Task: estimate the DD-RSH-CAM with spin-orbit coupling result for thallium hexafluoroantimonate (TlSbF6) in R-3.
Answer: calculated excess of the smallest direct bandgap over the fundamental bandgap at the DD-RSH-CAM level 0.25 eV

Q: What does DD-RSH-CAM with spin-orbit coupling give for Cs3BrCl2 in P4/mmm?
A: The calculated excess of the smallest direct bandgap over the fundamental bandgap at the DD-RSH-CAM level is 0.00 eV.